Computed values

| Compound | Functional | ΔE vs. initial structure [eV] |
|---|---|---|
| Si: the Si(001) surface with 3 Al and 1 O added, structure cd44dc | r²SCAN | -0.96 |